When a free-standing (001) film of 6 cation layers cut from β (C2/m) Ga2O3 (indexed on a 12.2 × 3.0 × 5.8 Å cell, 2×1 cell, with 2 H2O taken up on each face per 37 Å² cell) is calculated with r2SCAN on r2SCAN+rVV10 geometries (remark: the same calculation in r2SCAN+rVV10 missed its lab check), the surface energy σ (mean of both faces, relative to the crystal and free H2O at 0 K) is -0.20 J m-2 and the total-energy change on adsorption per H2O added to the pristine slab (negative if stabilizing) is -2.106 eV. When a free-standing (0001) film of 3 cation layers cut from wurtzite (P63mc) AlN (2×2 cell, with 3 × (OH⁻ added on the positive face and H⁺ added on the negative face) per 33 Å² cell) is calculated with PBEsol on r2SCAN+rVV10 geometries (remark: not checked against measurements), the surface energy σ (mean of both faces, relative to the crystal and free H2O at 0 K) is -0.14 J m-2 and the energy above the bulk hexagonal wurtzite phase (P63mc) plus free H2O at 0 K is -47.2 meV per cation.